{"compound": "La3Rh3Sn", "space_group": "Cmcm", "method": "r²SCAN", "unscreened Drude ħω_p [eV]": 2.96, "minimum unscreened ħω_p over polarizations [eV]": 2.26, "lowest-energy plasmon [eV]": 11.63, "fraction of incident sunlight absorbed by an opaque specimen [%]": 45, "VLT (10 nm film) [%]": 25, "width of the energy range where the principal components of Re ε differ in sign [eV]": 0.00}
{"compound": "cubic Au2MgY", "space_group": "Fm-3m", "method": "r²SCAN", "shear modulus [GPa]": 20.6, "Young's modulus [GPa]": 57.6, "Poisson's ratio (μ)": 0.40, "density ρ [g/cm^3]": 10.3, "inverse volume compressibility [GPa]": 92.5, "universal anisotropy index (5G_V/GR + KV/KR − 6)": 0.05}
{"compound": "rhombohedral NpInTl2I6", "space_group": "R3", "method": "r2SCAN+U", "occupation n_6s per Tl atom": 2.0, "DOS-weighted average of E − E_VBM over occupied Tl 6s states [eV]": -4.59, "occupation n_6p per Tl atom": 0.9, "occupation n_5s per In atom": 1.9, "DOS-weighted average of E − E_VBM over occupied In 5s states [eV]": -2.94, "occupation n_5p per In atom": 0.9}
{"compound": "La2CoCu", "space_group": "P4/mmm", "method": "r²SCAN", "occupation n_3d per Cu atom": 9.7, "Cu 3d-band center vs. EF (occupied states) [eV]": -3.08}
{"compound": "LiNbO3-type magnesium titanate", "method": "r²SCAN", "electron density-of-states effective mass [m0]": 12, "conduction-band effective DOS at 300 K [cm⁻³]": 1e+21, "energy separation to the next conduction band [eV]": 0.00, "effective mass of holes [m0]": 2.4, "valence band DOS mass [m0]": 5.6, "valence band effective density of states Nv at 300 K [cm⁻³]": 3.3e+20}
{"compound": "Cr2P3", "space_group": "C2/m", "method": "r²SCAN", "occupation n_3d per Cr atom": 5.1, "Cr 3d-band center vs. EF (occupied states) [eV]": -2.33, "occupation n_3p per P atom": 3.5, "P 3p-band center vs. EF (occupied states) [eV]": -3.49}
{"compound": "tetragonal PdRa2O4", "space_group": "I4/mmm", "method": "r²SCAN", "average volume per atom [A^3/atom]": 16.6}
{"compound": "Ni9AlGe2", "space_group": "P4/mmm", "method": "r²SCAN", "EFG Vzz (Al) [×10²¹ V/m²]": -0.07, "aluminum electric field gradient (EFG) asymmetry parameter": 0.00, "unsigned quadrupole coupling constant (QCC) of Al [MHz]": 0.237, "highest nuclear quadrupole resonance frequency of aluminum [MHz]": 0.071, "EFG Vzz (Ge) [×10²¹ V/m²]": 0.36, "germanium electric field gradient (EFG) asymmetry parameter": 0.00}